TlPb4LaSe6 in I41/amd
functional: HSE
theoretical energy band gap: 0.72 eV